DFT results

When the point defect Mn_{Cd} in wurtzite cadmium(II) selenide [P6_3mc] (1 in 18) is calculated with PBEsol+DMFT, the max. long-lived d moment (PM state) is 4.818 μ_B and the largest instantaneous d-shell moment m_inst is 4.837 μ_B.
When a neutral Pt-on-Ni antisite (site 4 of 8) in FePtPd2Ni12 [Pmm2] (32-atom cell) is calculated with DFT (PBEsol) (remark: doubtful), the total spin moment per cell is 23.1 μ_B.
When ZnCu2Sr2O2S2 [I4/mmm] is calculated with DFT (r2SCAN), the volume per atom is 15.7 Å3/atom.
We ran hybrid DFT (HSE06) on the (11-20) facet of Zn2MgP2 [P-3m1] (7.8 Å film) and found that its ionization energy is 5.00 eV.
We ran PET-OMat-S (machine-learned potential) on Y3Pt2Ga4 [C2/m] (remark: without LO-TO splitting) and found that its highest Γ-point phonon frequency is 219 1/cm.
When Sn substituting for Si in CrB-type YSi [Cmcm] (1 in 16) is calculated with DFT (r2SCAN), the substitutional energy is 0.50 eV.
When LaBaNO [Pmc2_1] is calculated with TM, the calculated widest band gap in the vicinity of the Fermi level is 0.961 eV and the calculated gap between the highest occupied and lowest unoccupied levels is 0.961 eV.
When the point defect Ga_{Cu} (q = 0) in GaCuRhTa [F-43m] (32-atom cell, from the pure elements) is calculated with DFT (PBEsol), the formation energy is 0.39 eV.